First-principles data

According to MACE-MPA-0 (machine-learned potential), lithium at the palladium position (site 2 of 4) in YMn2Pd9 [P4/mmm] (1 in 18) (remark: not the ground state) has a substitution energy of -0.5 eV.
At the MS-PBEl level, iron at the silicon position in chalcopyrite magnesium silicon arsenide (1 in 8) shows a substitution energy of 1.8 eV.
According to PBEsol, rhodium at the germanium position in spinel nickel germanate (1 in 4) (remark: doubtful) has a substitution energy of 3.6 eV.
According to LDA, Ga substituting for Sn in Cs2ZnSnTe4 [I-42m] (1 in 4) (remark: doubtful: it includes the strain energy of another functional's geometry) has a substitution energy of 0.3 eV.
According to LDA, Al substituting for Sn in SnTe2 [P63mc] (1 in 8) (remark: doubtful: it includes the strain energy of another functional's geometry) has a substitution energy of -0.6 eV.
According to vdW-DF-cx, zinc at the molybdenum position in WC-type molybdenum phosphide (1 in 27) (remark: doubtful: it includes the strain energy of another functional's geometry) has a substitution energy of 3.0 eV.
According to r2SCAN+D3(BJ), Si substituting for Bi in tetradymite (Bi2Te2S) [R-3m] (1 in 14) has a substitution energy of 1.5 eV.
At the PET-OMat-S (machine-learned potential) level, Cl substituting for C in Mg2C [Fm-3m] (1 in 16) shows a substitution energy of 0.8 eV.